Simulation summary

Compound & System & Theory & Result \\
\hline
the transition state of the gas-phase addition MoO2Br2 + HI → MoO(OH)Br2I & singlet path & ωB97X-D3(BJ) & H-I distance (breaking bond) 1.91 Å; H-I Mayer bond order (breaking bond) 0.49; Mo-I distance (forming bond) 3.16 Å; Mo-I Mayer bond order (forming bond) 0.52; H-O distance (forming bond) 1.21 Å; H-O Mayer bond order (forming bond) 0.43 \\
entrance-channel complex of the gas-phase HfI4 + Si(OH)(OSiH3)3 → Hf(OSi(OSiH3)3)I3 + HI reaction & singlet; second reactant: a molecular model of a lone silanol; surface modeled: silica & ωB97X-D3(BJ) & H-I distance (bond that the reaction forms) 2.91 Å; H-I Mayer bond order (bond that the reaction forms) 0.00 \\